Crystal	Case	Theory	Remark	Result
Si(111) with one F bonded to every outermost Si atom	etch step (*Si)3Si• + Br2(g) → (*Si)3SiBr + Br(g) (the dangling bond taking Br from Br2), 1.15 nm² supercell	r2SCAN+rVV10	-	length of the newly formed Si-Br bond in the product 2.22 Å
amorphous SiO2 with 4.1 OH per nm²	etch step (*O)3SiF + HBr(g) → (*O)2SiBrF + *OH (HBr breaking the Si-O back bond), at the Si that starts bonded to F at 1.56, O at 1.61, O at 1.62 and O at 1.63 Å, whose 1.63 Å bond breaks, 1.45 nm² cell	r2SCAN+rVV10	one patch of a glass that a learned potential made; one site of one small amorphous model; the surface is metastable, as it has a lower form	length of the newly formed Si–Br bond in the product 2.19 Å; length of the newly formed O–H bond in the product 0.97 Å